DFT results

Crystal, Symmetry, Theory, Calculated bandgap [eV]
SrI2, Pnma, HSE06@PBE, 4.71